Computed values

At the r2SCAN level, a Re-for-Sc substitution in rock-salt SSc (Fm-3m, no. 225) (1 in 16) shows a density of states within about 0.4 eV of the Fermi energy of 0.492 states/eV per atom.

According to r2SCAN, RhGaO4 (I41md) has a V/N of 10.2 Å³/atom.

According to PBEsol, a neutral Ca-on-Al antisite (site 2 of 4) in BaCa3Al8 (P3m1) (36-atom cell) has a density of states within about 0.4 eV of the Fermi energy of 0.509 states/eV per atom.

According to PET-OMat-S (machine-learned potential), neutral antisite Cu on the Al sublattice in Pt2Cu2Al intermetallic (R-3m, no. 166) (35-atom cell, from the pure elements) has a defect formation energy of 0.03 eV.